Calculated properties

At the r2SCAN+rVV10 level, TlSe-type InGaTe2 [I4/mcm] shows a density of 6.12 g/cm³, a cohesive energy of 3.02 eV/atom and a states at Fermi level of 0.05 per eV per atom.

At the r²SCAN level, CdZn3Se4 [P-43m] shows a density of 5.36 g/cm³, an energy above competing phases of 14 meV/atom and a cohesive energy of 2.76 eV/atom.